Simulation summary

crystal; space group; case; functional; remark; axial ⁹¹Zr hyperfine coupling b (A∥ = a + 2b) [MHz]
monoclinic ZrO2; P21/c; La on Zr's site next to interstitial H, charge -1, spin 1/2, about C1 symmetry, nucleus: Zr with 7 O at 2.06 to 2.28 Å, 3.58 Å from the atom with the most spin; DD-PBE0 on HSE06 geometries; "hardly checked against measurements for such a metal; this charge is never the stable one; the orbital term is left out, and may be large; the isotropic part lacks core polarization"; 0.67